DFT results

- 4H-SiC, complex of antisite Si on the C sublattice and vanadium on the Si site, in its lowest form at each charge: r2SCAN meta-GGA (remark: not checked against measurements) V_rel (q = 0) 16.8 Å³, strain derivative of the formation energy in charge state 0 under tensile biaxial strain in the (001) plane -554 meV/%, strain sensitivity of the defect formation energy under [100] uniaxial tensile stress, signed minimum over orientations (q = 0) -222 meV/%, strain derivative of the defect formation energy for uniaxial stress along [100] (tensile strain positive), charge state 0, maximum over defect orientations -220 meV/%
- monoclinic HfO2, complex of F on the O site and Y on the Hf site, in its lowest form at each charge: HSE06 hybrid DFT (remark: not checked against measurements) relaxation volume for q = -1, EF at the VBM 8.7 Å³, relaxation volume for q = -1, EF at the CBM 8.6 Å³